Calculated properties

According to PBEsol+SOC, Mg3ScTe4 [Cmmm] has a N(E) within ~0.2 eV of E_F of 0.524 states/eV per atom.